formula	case	functional	remark	result
α-cristobalite SiO2(101) surface with 4.9 single silanol groups per nm²	C atom (in C3H8Si; bonded to 2 H and Si) of the adsorbed product of the step O-SiMe3* + H → O-SiMe2(CH2)* + H2 (earlier: SiMe3(NMe2) binds at O-H and loses NMe2 as HNMe2), areal coverage of 0.61 per square nanometer	r²SCAN ΔSCF on r²SCAN+rVV10 geometries	its lab check passed, but had no case like this; the product may have lower forms; less sure, as electrons probably drifted into a level that the hole pulls down; about the mean of a spin-split line	C 1s XPS peak position on a binding-energy scale zeroed at the adsorbate-free surface's vacuum level and calibrated with one measured line 290.27 eV
Ru(0001) with a quarter monolayer of atomic oxygen adsorbed at hcp hollows in a (2×2) arrangement	C atom (bonded to 2 H and O, and to Ru of the surface) of intact adsorbed HCHO, areal coverage of 0.99 per square nanometer	r²SCAN ΔSCF on r²SCAN+rVV10 geometries	-	C 1s core-electron binding energy (CEBE) from EF on a scale anchored to one measured line 283.98 eV
bare Mo(110) surface	C atom (bonded to O and Mo, and to 3 Mo of the surface; C-O 1.25 Å, C-Mo 2.26 Å, C-surface Mo 2.07 to 2.62 Å) of intact adsorbed Mo(CO)6, areal coverage of 0.89 per square nanometer	PBEsol ΔSCF on r²SCAN+rVV10 geometries	its lab check passed, but had no case like this; partly dissociated, with a bond stretched by over 18%	C 1s core-electron binding energy (CEBE) from EF on a scale anchored to one measured line 285.14 eV
bare Si(100) slab with p(2×2) dimer buckling	C atom (in C2H6N; bonded to 3 H and N; one of 2 alike) of the adsorbed product of the step HfCp(NMe2)3 → Hf(C5H5)(NMe2)2* + NMe2*, areal coverage of 0.85 per square nanometer	HSE06 ΔSCF on r²SCAN+rVV10 geometries	its lab check passed, but had no case like this; the product may have lower forms	C 1s XPS peak position on a binding-energy scale zeroed at the adsorbate-free surface's vacuum level and calibrated with one measured line 290.43 eV
bare m-HfO2(-111) surface	C atom (bonded to 3 H and In, and to Hf of the surface) of intact adsorbed InMe3, areal coverage of 0.76 per square nanometer	HSE06 ΔSCF on r²SCAN+rVV10 geometries	its lab check passed, but had no case like this	C 1s XPS peak position on a binding-energy scale zeroed at the adsorbate-free surface's vacuum level and calibrated with one measured line 288.63 eV
bare a-InGaZnO4	C atom (in C2H6Ga; bonded to 3 H and Ga; C-Ga 1.96 Å) of reacted GaMe3 (split into C2H6Ga (on O) and CH3 (on Ga)), areal coverage of 0.86 per square nanometer	HSE06 ΔSCF on r²SCAN+rVV10 geometries	its lab check passed, but had no case like this; one small patch, and a learned potential made the glass; other products may be lower	C 1s XPS peak position on a binding-energy scale zeroed at the adsorbate-free surface's vacuum level and calibrated with one measured line 289.57 eV
F/a-Al2O3 at 7.2 F atoms nm⁻²	C atom (bonded to H and 2 O) of intact adsorbed HCOOH, areal coverage of 0.90 per square nanometer	r²SCAN ΔSCF on r²SCAN+rVV10 geometries	its lab check passed, but had no case like this; one small patch, and a learned potential made the glass; the surface is metastable, as it has a lower form; less sure, as electrons probably drifted into a level that the hole pulls down	C 1s XPS peak position on a binding-energy scale zeroed at the adsorbate-free surface's vacuum level and calibrated with one measured line 296.74 eV
bare RuAl(110)	C atom (in C10H9Ru; bonded to 2 C and Ru, and to Ru of the surface) of reacted RuCp2 (split into C10H9Ru (on Al and Ru) and H (on Ru)), coverage 1.00 per nm²	r²SCAN ΔSCF on r²SCAN+rVV10 geometries	its lab check passed, but had no case like this; other products may be lower	C 1s core-electron binding energy (CEBE) from EF on a scale anchored to one measured line 284.43 eV
AlN(10-10), with one NH2 on each top Al and one H on each top N	C atom (in C4H10AlO; bonded to H, O and 2 C) of the adsorbed product of the step N-H* + AlMe2(OiPr) → N-AlMe(OiPr)* + CH4, coverage 1.08 per nm²	HSE06 ΔSCF on r²SCAN+rVV10 geometries	its lab check passed, but had no case like this; the product may have lower forms	C 1s XPS peak position on a binding-energy scale zeroed at the adsorbate-free surface's vacuum level and calibrated with one measured line 290.92 eV
gaseous 2,3-dimethyl-1,3-butadiene (dmbd)	C atom (bonded to 2 H and C; one of 2 alike), molecule in isolation	HSE06 ΔSCF on r²SCAN+rVV10 geometries	-	C 1s CEBE (vs. vacuum, calibrated to one measured line) 289.69 eV; C 1s CLS relative to C coordinated to 4 H in an isolated CH4 molecule -1.15 eV
clean NiSi(010) slab (Miller indices referred to the Pnma cell with b shortest)	C atom (in C5H5; bonded to H and 2 C, and to Ni of the surface; one of 4 alike) of reacted MgCp2 (split into C5H5Mg (on Ni) and C5H5 (on Ni and Si)), areal coverage of 0.89 per square nanometer	PBEsol ΔSCF on r²SCAN+rVV10 geometries	its lab check passed, but had no case like this; the thin slab distorts; the surface is metastable, as it has a lower form; other products may be lower	C 1s core-electron binding energy (CEBE) from EF on a scale anchored to one measured line 284.49 eV
pristine (001) facet of C54-type TiSi2	C atom (bonded to H and 2 C, and to Ti of the surface; one of 2 alike) of intact adsorbed thiophene, areal coverage of 0.64 per square nanometer	PBEsol ΔSCF on r²SCAN+rVV10 geometries	its lab check passed, but had no case like this; the thin slab distorts; the surface is metastable, as it has a lower form	C 1s core-electron binding energy (CEBE) from EF on a scale anchored to one measured line 284.39 eV
gaseous (3-dimethylaminopropyl)dimethylindium (InMe2(dmp))	C atom (bonded to 2 H and 2 C), molecule in isolation	PBEsol ΔSCF on r²SCAN+rVV10 geometries	its lab check passed, but lacked some of these elements	C 1s CEBE (vs. vacuum, calibrated to one measured line) 290.43 eV; C 1s CLS relative to C coordinated to 4 H in an isolated CH4 molecule -0.41 eV
hydroxylated monoclinic ZrO2(-111), with 4.5 bridging OH per nm²	C atom (bonded to 2 H, C and S) of intact adsorbed EtSH, coverage 0.75 per nm²	r²SCAN ΔSCF on r²SCAN+rVV10 geometries	its lab check passed, but had no case like this; at best metastable, as a reacted form is lower	C 1s XPS peak position on a binding-energy scale zeroed at the adsorbate-free surface's vacuum level and calibrated with one measured line 290.41 eV
bare Ir(111) surface	C atom (in CO; bonded to O, and to 3 Ir of the surface) of the adsorbed product of the step CoCp(CO)2 → Co(C5H5)(CO)* + CO*, areal coverage of 0.98 per square nanometer	PBEsol ΔSCF on r²SCAN+rVV10 geometries	its lab check passed, but had no case like this; the product may have lower forms	C 1s core-electron binding energy (CEBE) from EF on a scale anchored to one measured line 285.63 eV
β-Si3N4(0001) with 6.0 OH and 6.0 NH per nm²	C atom (in C8H25HfN4; bonded to 3 H and N; C-N 1.48 Å; one of 2 alike) of reacted Hf(NMe2)4 (turned into C8H25HfN4 (with H from the slab, on O)), coverage 0.67 per nm²	HSE06 ΔSCF on r²SCAN+rVV10 geometries	its lab check passed, but had no case like this; the surface is metastable, as it has a lower form; other products may be lower	C 1s XPS peak position on a binding-energy scale zeroed at the adsorbate-free surface's vacuum level and calibrated with one measured line 291.47 eV